Calculated properties

| compound | space group | functional | magnetic moment per atom [μB/atom] |
|---|---|---|---|
| AuIn3O6 | #2 | HSE06 hybrid DFT | 0.00 |
| MgMnTe2 | #122 | r2SCAN meta-GGA | 0.00 |
| Mg2GaPN4 | Pmn21 | HSE06 hybrid DFT | 0.00 |
| Bi2MgO6 | #162 | HSE06 hybrid DFT | 0.00 |